{"compound": "zinc-blende AlP", "system": "boron in an interstitial position, q = +1", "method": "r2SCAN", "on-site force constant of B (softest direction) [eV/Å²]": 2.5, "on-site force constant of B (intermediate direction) [eV/Å²]": 2.5, "on-site force constant of B (stiffest direction) [eV/Å²]": 41.5}
{"compound": "diamond-cubic Ge", "space_group": "Fd-3m", "system": "boron in an interstitial position, q = -1", "method": "PBEsol", "remark": "rough, as its electronic state depends on the k-points; the host's gap nearly or wholly closes in this functional; sensitive to a small gap between the defect's levels", "on-site force constant of B (softest direction) [eV/Å²]": 5.9, "on-site force constant of B (intermediate direction) [eV/Å²]": 8.3, "on-site force constant of B (stiffest direction) [eV/Å²]": 17.4}
{"compound": "bromellite (BeO)", "system": "boron in an interstitial position, q = +3", "method": "r2SCAN", "on-site force constant of B (softest direction) [eV/Å²]": 23.5, "on-site force constant of B (intermediate direction) [eV/Å²]": 30.4, "on-site force constant of B (stiffest direction) [eV/Å²]": 34.2}